Calculated properties

Formula; Space group; System; Method; Result
Mg3WO6; Ia-3; Cl_i; the study of a defect (r2SCAN, against HSE06's band edges); "ΔEf of the defect at midgap under optimal growth conditions for its formation 3.29 eV; Cl_i formation energy (EF at midgap, elemental Cl reference) 2.09 eV"
chalcopyrite CdSiAs2; -; H_i; the study of a defect (r2SCAN+rVV10, against HSE06's band edges); ΔEf of the defect at midgap under optimal growth conditions for its formation 1.74 eV